{"formula": "Mn2Ni4GaAl", "sg": "P4/mmm", "xc": "r2SCAN+SOC", "magnetocrystalline anisotropy K [MJ/m³]": -0.31, "E_MAE [meV per magnetic atom]": -0.030}